Computed values

Rb$_{2}$CuMnS$_{4}$ in Fddd, orthorhombic was studied in HSE06, where its theoretical E$_{g}$ (direct) equals 0.83 eV.